* MgZnO₂ [P3m1], -3% biaxial strain in the (0001) plane: DFT (LDA) effective mass of electrons 0.28 m_0